Calculated properties

Within r2SCAN+U, orthorhombic PbCuTe$_{2}$O$_{7}$ (Pbcm) is found to have a max. atomic-sphere spin moment m$_{s}$ of 0.71 μB and a stabilization energy of the best altermagnetic state over the best competing magnetic state of -13 meV per magnetic atom.

tetragonal KMnBr$_{2}$F (P4/mmm) was studied in r2SCAN+U+rVV10, where its max. atomic-sphere spin moment m$_{s}$ equals 4.08 μB.

monoclinic Ag$_{3}$OF$_{2}$ (C2/m) was studied in DFT-r2SCAN, where its max. atomic-sphere spin moment m$_{s}$ equals 0.34 μB.

CuCoF7 (Imma) was studied in r2SCAN+U, where its max. atomic-sphere spin moment m$_{s}$ equals 2.29 μB, its average spin splitting within 1 eV below the valence band maximum equals 0.033 eV, its average spin splitting in the lowest 1 eV of unoccupied states equals 0.061 eV and its stabilization energy of the best altermagnetic state over the best competing magnetic state equals 1.6 meV per magnetic atom.